Calculated properties

Q: What does MACE-MPA-0 (machine-learned potential) give for TaAlBa2O6 (Fm-3m)?
A: The bulk modulus is 160 GPa.

Q: What does SG4 give for BiSr3Br3 (Pm-3m)?
A: The bulk modulus is 26 GPa.

Task: estimate the PET-OMat-S (machine-learned potential) result for Al9CuRu2 (P-3m1).
Answer: bulk modulus 125 GPa

Task: estimate the DFT-HSE06 result for IrNiCu4 (P4/mmm).
Answer: bulk modulus 171 GPa

Task: estimate the rVV10 result for Sn4S7Te (Pm).
Answer: bulk modulus 33 GPa

Task: estimate the DFT (LDA) result for BaSrAuBi (F-43m).
Answer: bulk modulus 42 GPa

Q: What does PET-MAD-S 1.6 (machine-learned potential) give for SnGe6S3Te4 (Cm) (remark: doubtful: it relaxed to a cell whose proportions differ from the given one's by over 8%)?
A: The bulk modulus is 19 GPa.

Task: estimate the PET-OMAD-S (machine-learned potential) result for SnSi4C5 (I-4m2).
Answer: bulk modulus 196 GPa

Task: estimate the MACE-MPA-0 (machine-learned potential) result for CuCdGaTe3 (Cm).
Answer: bulk modulus 42 GPa

Q: What does SevenNet-l3i5+D3(BJ) (machine-learned potential) give for HfCd2O4 (C2/m)?
A: The bulk modulus is 90 GPa.

Q: What does PET-OMAD-S (machine-learned potential) give for BaNaP (P-62m)?
A: The bulk modulus is 35 GPa.

Q: What does MACE-MPA-0 (machine-learned potential) give for CuCa4 (Pm-3m)?
A: The bulk modulus is 21 GPa.

Task: estimate the SevenNet-l3i5 (machine-learned potential) result for Ru3MoTi4 (P4/mmm).
Answer: bulk modulus 224 GPa

Q: What does DFT (LDA) give for BSeF (R3m)?
A: The bulk modulus is 45 GPa.

Task: estimate the rVV10 result for AlGaSe2 (Cm).
Answer: bulk modulus 28 GPa

Task: estimate the SevenNet-l3i5+D3(BJ) (machine-learned potential) result for Mg3CdO4 (P3m1).
Answer: bulk modulus 112 GPa

Q: What does DFT-PBEsol give for CuScBaSe3 (Cmcm)?
A: The bulk modulus is 56 GPa.

Q: What does PET-OMat-S (machine-learned potential) give for Ga3Sc6CdMg2 (Cmmm)?
A: The bulk modulus is 62 GPa.

Q: What does PET-OMat-S (machine-learned potential) give for Na2AcYTe3S (Pm)?
A: The bulk modulus is 22 GPa.

Q: What does DFT-HSE06 give for HfYN2 (R-3m)?
A: The bulk modulus is 226 GPa.

Q: What does HISS give for MoW2Nb (F-43m)?
A: The bulk modulus is 294 GPa.

Task: estimate the DFT-PBEsol result for Ni2Ir3Co3Si4 (I-42m).
Answer: bulk modulus 220 GPa

Q: What does DFT (LDA) give for CsLiTe (P4/nmm)?
A: The bulk modulus is 21 GPa.

Task: estimate the PET-OMat-S (machine-learned potential) result for In2NiSc3 (P4/mmm).
Answer: bulk modulus 77 GPa

Q: What does HISS give for TaZnGaSi (I-4m2)?
A: The bulk modulus is 156 GPa.

Q: What does PET-OMAD-S (machine-learned potential) give for WScMg2S6 (R3)?
A: The bulk modulus is 82 GPa.

Task: estimate the DFT-PBEsol result for ZrSi (Fm-3m).
Answer: bulk modulus 121 GPa

Q: What does DFT-PBEsol give for Al2CaSrSi2O8F2 (C2)?
A: The bulk modulus is 132 GPa.

Task: estimate the PET-OMat-S (machine-learned potential) result for Sn3MoS6Se2 (C2/m).
Answer: bulk modulus 32 GPa

Task: estimate the DFT-r2SCAN result for MgSiPAs (I2_12_12_1).
Answer: bulk modulus 73 GPa

Task: estimate the DFT-PBEsol result for SrCaAg2Ga2 (P-3m1).
Answer: bulk modulus 49 GPa

Task: estimate the DFT-PBEsol result for Ni2RhCa2 (Immm).
Answer: bulk modulus 86 GPa